Simulation summary

Task: estimate the r2SCAN meta-GGA result for CrTaC (P3m1) (remark: doubtful: the cells may be in different spin or electronic states, so their differences needn't come from the stated change).
Answer: average volume per atom 11.8 Å³/atom